Formula, Symmetry, Functional, Volume [Å^3/atom]
trigonal TlInSiF₆, P3m1, r2SCAN+rVV10, 14.9